Computed values

Calculations on hexagonal Sb1 Sc2 Se1 in P$\bar{6}$m2 with LDA (remark: doubtful: it includes the strain energy of another functional's geometry) yield a ΔH$_{f}$ of -1.37 eV/atom.
With r2SCAN, we obtain for rhombohedral Ba1 F12 Mn2 Sr1 in R$\bar{3}$m a ΔH$_{f}$ of -3.36 eV/atom.
Calculations on foordite Nb$_{2}$SnO$_{6}$ with PBEsol yield a ΔH$_{f}$ of -2.44 eV/atom.
With AM05, we obtain for tetragonal Cd4 O2 S1 Se1 in I$\bar{4}$ (remark: doubtful: it includes the strain energy of another functional's geometry) a ΔH$_{f}$ of -0.74 eV/atom.
With HSE06, we obtain for trigonal F9 Mn1 Ti2 in P$\bar{3}$m1 a ΔH$_{f}$ of -3.43 eV/atom.
Calculations on tetragonal Fe2 Mg1 Sc3 in P4/mmm with HSE06 (remark: doubtful: it includes the strain energy of another functional's geometry) yield a ΔH$_{f}$ of 0.18 eV/atom.
With r2SCAN, we obtain for rhombohedral Hf1 O3 Zn1 in R$\bar{3}$ a ΔH$_{f}$ of -2.82 eV/atom.
Calculations on tetragonal Ge2 S8 Si1 Sn1 in P$\bar{4}$ with PBEsol yield a ΔH$_{f}$ of -0.42 eV/atom.
With r²SCAN-L, we obtain for monoclinic Nb2 Pd1 Se6 in C2/m (remark: doubtful: it includes the strain energy of another functional's geometry) a ΔH$_{f}$ of -0.77 eV/atom.
With MS0, we obtain for hexagonal Cl1 In1 K6 Te4 in P6$_{3}$mc (remark: doubtful: it includes the strain energy of another functional's geometry) a ΔH$_{f}$ of -1.23 eV/atom.
Calculations on orthorhombic Ga2 Pd2 Pt1 Rh1 in Pmc2$_{1}$ with HSE06 (remark: doubtful: it includes the strain energy of another functional's geometry) yield a ΔH$_{f}$ of -0.76 eV/atom.
Calculations on tetragonal Hg2 S4 Sn1 Zn1 in P$\bar{4}$2m with r2SCAN yield a ΔH$_{f}$ of -0.35 eV/atom.
With HSE06, we obtain for hexagonal Ba1 Ga1 Pd2 in P6$_{3}$/mmc (remark: doubtful: it includes the strain energy of another functional's geometry) a ΔH$_{f}$ of -0.81 eV/atom.
With rMS-RPBEl, we obtain for La2Pd4Pt2Ga in C2/m (remark: doubtful: it includes the strain energy of another functional's geometry) a ΔH$_{f}$ of -0.87 eV/atom.
Calculations on tetragonal Br1 Cl5 Rb2 Sn1 in I4mm with r2SCAN yield a ΔH$_{f}$ of -1.72 eV/atom.
Calculations on Ga2AlAsTeS2 in Cm with vdW-DF-cx (remark: doubtful: it includes the strain energy of another functional's geometry) yield a ΔH$_{f}$ of -0.55 eV/atom.
With PET-OMat-S (machine-learned potential), we obtain for tetragonal Ag1 Tb1 Te2 in P$\bar{4}$2$_{1}$m (remark: not the ground state) a ΔH$_{f}$ of -0.93 eV/atom.
Calculations on monoclinic Li2 Mg1 Se4 Zr1 in P2/m with HSE06 (remark: doubtful: it includes the strain energy of another functional's geometry) yield a ΔH$_{f}$ of -1.47 eV/atom.
Calculations on rhombohedral Ag1 Cu1 in R$\bar{3}$m with rMS-RPBEl (remark: doubtful: it includes the strain energy of another functional's geometry) yield a ΔH$_{f}$ of 0.12 eV/atom.
Calculations on monoclinic Hf1 Mo1 Se8 Sn2 in C2/m with PET-OMat-S (machine-learned potential) (remark: doubtful: it includes the strain energy of another functional's geometry) yield a ΔH$_{f}$ of -0.54 eV/atom.
With PET-MAD-S 1.6+D3(BJ) (machine-learned potential), we obtain for a 2D slab of triclinic Bi2 F12 Mg1 in P$\bar{1}$ (1-layer-thick film) a ΔH$_{f}$ of -2.35 eV/atom.
With HSE06, we obtain for orthorhombic Hf1 Sr2 Te4 in Pbam a ΔH$_{f}$ of -1.46 eV/atom.
With MACE-MPA-0 (machine-learned potential), we obtain for orthorhombic Ba1 Ge2 O7 Zn2 in Cmcm a ΔH$_{f}$ of -2.03 eV/atom.
Calculations on monoclinic Al1 B1 Ga1 Sb3 in Cm with SevenNet-0 (machine-learned potential) yield a ΔH$_{f}$ of 0.14 eV/atom.
Calculations on rhombohedral Ag2 Au1 Ga1 La4 in R$\bar{3}$m with PBEsol yield a ΔH$_{f}$ of -0.45 eV/atom.
With r2SCAN, we obtain for tetragonal Hg4 Mg2 Mn1 Te8 Zn1 in I$\bar{4}$2m a ΔH$_{f}$ of -0.50 eV/atom.
With MACE-MPA-0 (machine-learned potential), we obtain for orthorhombic Au1 Cu2 Zn1 in Pmm2 a ΔH$_{f}$ of -0.09 eV/atom.
Calculations on trigonal As4 Cu2 Mg2 Sr3 in P$\bar{3}$m1 with PBEsol yield a ΔH$_{f}$ of -0.87 eV/atom.
With HSE06, we obtain for monoclinic C6 Mo2 Ti3 W1 in C2/m (remark: doubtful: it includes the strain energy of another functional's geometry) a ΔH$_{f}$ of -0.53 eV/atom.
Calculations on a 2D slab of monoclinic Hf3 S4 Te4 Zr1 in Pm (1-layer-thick film) with r²SCAN+D3(BJ) yield a ΔH$_{f}$ of -1.35 eV/atom.
With PET-OMAD-S (machine-learned potential), we obtain for orthorhombic Al1 K1 S1 Te1 in I2$_{1}$2$_{1}$2$_{1}$ a ΔH$_{f}$ of -0.96 eV/atom.
With PET-OMat-S (machine-learned potential), we obtain for rhombohedral Ba1 Ir1 in R$\bar{3}$m a ΔH$_{f}$ of -0.22 eV/atom.